compound	system	theory	remark	initial-state contribution to the In 1s binding energy shift from the average over In atoms in the defect-free film [eV]	initial-state chemical shift of the In 1s XPS binding energy from the same atom's defect-free value [eV]
amorphous form of InGaZnO4	In atom (bonded to 4 O and 1 H; to 5 O without the defect; 1.97 Å from the defect) at interstitial H (charge -1; as H on metal; nearest metals Zn at 1.8 Å, In at 2.0 Å, Ga at 2.8 Å, Ga at 3.1 Å and In at 3.2 Å)	DFT (r2SCAN)	not checked against measurements; a learned potential made the glass; usually not the lowest form at this charge; without the cell's charged background, about 0.2 eV higher per unit of positive charge; with the core hole its sign may differ	0.29	-0.05